Calculated properties

compound & space group & case & theory & result \\
\hline
La3IrNi2Zn3 & - & (10-10) film, about 12 Å thick (on the ordered crystal's own axes) & GGA-PBEsol & lattice parameter a 3.993 Å; cell parameter along the b axis 7.125 Å; ⟨d$_{NN}$⟩ 2.678 Å; separation of the outermost nuclei along the surface normal 11.02 Å \\
stannite Cu$_{2}$CdSiTe$_{4}$ & I$\bar{4}$2m & point defect Ca$_{\mathrm{Cu}}$, 1 out of 8 & r2SCAN meta-GGA & lattice parameter a 6.240 Å; unit cell dimension c 12.04 Å; average bond length at the dopant site (4 nearest neighbors) 2.979 Å; per-atom volume change ΔV/V$_{0}$ 4.561 % \\
AgTeO$_{3}$ & P2$_{1}$/m & point defect As$_{\mathrm{Te}}$ (6-fold site), 1 out of 8 & r2SCAN meta-GGA & lattice parameter a 5.483 Å; cell parameter along the b axis 7.331 Å; unit cell dimension c 6.872 Å; average bond length at the dopant site (6 nearest neighbors) 1.849 Å; per-atom volume change ΔV/V$_{0}$ -2.629 % \\
SnZnS2 & - & In substituting for Zn in a sheet, 1 in 8 & HSE06 hybrid DFT & lattice parameter a 3.849 Å; cell parameter along the b axis 10.42 Å; separation of the outermost nuclei along the surface normal 3.340 Å; average bond length at the dopant site (4 nearest neighbors) 2.665 Å; per-atom area change ΔA/A$_{0}$ 1.498 % \\
dinickel boride (Ni$_{2}$B) & I4/mcm & point defect Ga$_{\mathrm{B}}$, 1 out of 8 & r2SCAN meta-GGA & lattice parameter a 5.021 Å; unit cell dimension c 4.270 Å; average bond length at the dopant site (10 nearest neighbors) 2.288 Å; per-atom volume change ΔV/V$_{0}$ 5.211 % \\
Nb$_{6}$Mo$_{5}$Al & C2/m & point defect Zr$_{\mathrm{Nb}}$ (next to 2 Al, 6 Mo and 6 Nb), 1 out of 12 & r2SCAN meta-GGA & lattice parameter a 7.920 Å; cell parameter along the b axis 13.73 Å; unit cell dimension c 4.545 Å; average bond length at the dopant site (14 nearest neighbors) 3.009 Å; per-atom volume change ΔV/V$_{0}$ 0.852 % \\
MnPd$_{4}$Cu$_{4}$ & I4/mmm & - & GGA-PBEsol & lattice parameter a 7.866 Å; unit cell dimension c 3.795 Å; density 10.39 g/cc; ⟨d$_{NN}$⟩ 2.562 Å; mean bond length at the Cu site for 12-fold coordination 2.629 Å \\
L12 Fe$_{3}$Ga & - & point defect Pb$_{\mathrm{Fe}}$, 1 out of 24 & GGA-PBEsol & lattice parameter a 3.636 Å; average bond length at the dopant site (12 nearest neighbors) 2.694 Å; per-atom volume change ΔV/V$_{0}$ 3.166 % \\
Ti$_{3}$Nb$_{2}$VN$_{6}$ & Pmm2 & point defect Sb$_{\mathrm{Nb}}$ (site 1 of 2), 1 out of 8 & r2SCAN meta-GGA & lattice parameter a 3.039 Å; cell parameter along the b axis 4.298 Å; unit cell dimension c 9.097 Å; average bond length at the dopant site (6 nearest neighbors) 2.142 Å; per-atom volume change ΔV/V$_{0}$ 1.202 % \\
KNaPb$_{2}$Br$_{6}$ & R3 & point defect Sb$_{\mathrm{Pb}}$ (site 1 of 2), 1 out of 6 & r2SCAN meta-GGA & lattice parameter a 7.721 Å; unit cell dimension c 20.94 Å; average bond length at the dopant site (6 nearest neighbors) 2.980 Å; per-atom volume change ΔV/V$_{0}$ -0.155 % \\
Ba$_{2}$MgGa$_{3}$Al$_{4}$ & P$\bar{4}$m2 & - & r2SCAN meta-GGA & lattice parameter a 4.547 Å; unit cell dimension c 11.36 Å \\
FeRh$_{4}$ZnIn$_{2}$ & P4/mmm & - & r2SCAN meta-GGA & lattice parameter a 4.386 Å; unit cell dimension c 6.198 Å \\
HfV3C4 & R-3m & - & r2SCAN meta-GGA & lattice parameter a 3.030 Å; unit cell dimension c 29.46 Å; density 8.067 g/cc; ⟨d$_{NN}$⟩ 2.120 Å; shortest interatomic distance 2.098 Å \\
platinum sesquisulfide (Pt$_{2}$S$_{3}$) & C2/m & point defect Se$_{\mathrm{S}}$ (site 3 of 3), 1 out of 18 & r2SCAN+D3(BJ) & lattice parameter a 6.199 Å; cell parameter along the b axis 3.579 Å; unit cell dimension c 16.33 Å; average bond length at the dopant site (3 nearest neighbors) 2.420 Å; per-atom volume change ΔV/V$_{0}$ 0.618 % \\
nickel orthovanadate (Ni$_{3}$V$_{2}$O$_{8}$) & Cmce & point defect Cu$_{\mathrm{Ni}}$ (site 2 of 2), 1 out of 6 & r2SCAN meta-GGA & lattice parameter a 5.858 Å; cell parameter along the b axis 11.33 Å; unit cell dimension c 8.288 Å; average bond length at the dopant site (6 nearest neighbors) 2.068 Å; per-atom volume change ΔV/V$_{0}$ 0.444 % \\
KCaAs & P4/nmm & - & HSE06 hybrid DFT & lattice parameter a 5.117 Å; unit cell dimension c 7.706 Å; density 2.537 g/cc; ⟨d$_{NN}$⟩ 3.078 Å; mean bond length at the As site for 5-fold coordination 3.030 Å \\
titanium (Ti) & P6/mmm & point defect Mn$_{\mathrm{Ti}}$ (11-fold site), 1 out of 36 & r2SCAN meta-GGA & lattice parameter a 4.544 Å; unit cell dimension c 2.834 Å; average bond length at the dopant site (11 nearest neighbors) 2.799 Å; per-atom volume change ΔV/V$_{0}$ -0.694 % \\
Ag$_{5}$In$_{4}$ & P$\bar{1}$ & - & r2SCAN meta-GGA & lattice parameter a 4.319 Å; cell parameter along the b axis 5.034 Å; unit cell dimension c 9.302 Å \\
SnPtS$_{4}$ & P$\bar{3}$m1 & point defect Se$_{\mathrm{S}}$ (site 1 of 4), 1 out of 24 & r2SCAN+D3(BJ) & lattice parameter a 3.607 Å; unit cell dimension c 22.14 Å; average bond length at the dopant site (3 nearest neighbors) 2.663 Å; per-atom volume change ΔV/V$_{0}$ 0.570 % \\
Cs$_{2}$NaLiTe$_{2}$ & P$\bar{4}$m2 & - & r2SCAN meta-GGA & lattice parameter a 5.223 Å; unit cell dimension c 8.440 Å \\
U3Fe2PtGa3 & P3 & - & GGA-PBEsol & lattice parameter a 6.559 Å; unit cell dimension c 4.009 Å \\
La2NiRuO6 & P21/c & Sb substituting for Ni, 1 in 4 & r2SCAN meta-GGA & lattice parameter a 5.561 Å; cell parameter along the b axis 5.668 Å; unit cell dimension c 9.701 Å; average bond length at the dopant site (6 nearest neighbors) 1.983 Å; per-atom volume change ΔV/V$_{0}$ 1.480 % \\
BaCu4As2 & R-3m & Si substituting for As, 1 in 8 & r2SCAN meta-GGA & lattice parameter a 4.174 Å; unit cell dimension c 24.82 Å; average bond length at the dopant site (7 nearest neighbors) 2.477 Å; per-atom volume change ΔV/V$_{0}$ -0.233 % \\
Ti$_{2}$CO & I4$_{1}$/amd & point defect N$_{\mathrm{C}}$, 1 out of 8 & r2SCAN meta-GGA & lattice parameter a 4.271 Å; unit cell dimension c 8.712 Å; average bond length at the dopant site (6 nearest neighbors) 2.126 Å; per-atom volume change ΔV/V$_{0}$ -0.325 % \\